Simulation summary

When the lutetium copper oxide Lu<sub>3</sub>CuO<sub>6</sub> [#2] (+2% uniaxial strain along [100]) is calculated with hybrid DFT (HSE06), the maximum distance from O to its first-shell neighbors is 2.252 angstrom and the average strain perpendicular to the loading direction is -0.625 %.
When YSO [Cmce] is calculated with ωB97X, the calculated lowest direct bandgap is 8.113 eV.
When Ac<sub>4</sub>Se<sub>3</sub>STe<sub>2</sub> [#8] (-0.5% uniaxial strain along [010]) is calculated with DFT (PBEsol), the calculated lowest direct bandgap is 2.217 eV.
When Ag2ZnSiSe2S2 [C2] is calculated with hybrid DFT (HSE06), the harmonic mean of the directional hole effective masses is 0.841 m_e and the ΔE<sub>mix</sub> vs. I-4 Ag<sub>2</sub>ZnSiSe<sub>4</sub> and I-4 Ag<sub>2</sub>ZnSiS<sub>4</sub> is 5.646 meV/atom.
We ran DFT (r2SCAN) on the calcium cobalt silicide CaCo<sub>2</sub>Si<sub>2</sub> [#139] (+2.4% biaxial strain in the (001) plane) and found that its density of states within about 0.2 eV of the Fermi energy is 0.446 states/eV per atom, its strain-induced change in total energy is 14.35 meV/atom and its mean biaxial stress (tension positive) is 6.244 GPa.
When Ta<sub>3</sub>CrMo<sub>2</sub> intermetallic [#123] is calculated with MS-B86bl, the density of states within about 0.2 eV of the Fermi energy is 0.763 states/eV per atom.
When HfIrRhIn intermetallic [#119] is calculated with hybrid DFT (HSE06), the density of states within about 0.2 eV of the Fermi energy is 0.193 states/eV per atom and the mean Fermi velocity ⟨v<sub>F</sub>⟩ is 9.509 10⁵ m/s.
When LaScCu2 [P4/mmm] (on the lattice of LaScZn2) is calculated with WC, the basal-plane ρλ is 9.880 10⁻¹⁶ Ω m² and the ρ<sub>0λ</sub> along c is 15.21 10⁻¹⁶ Ω m².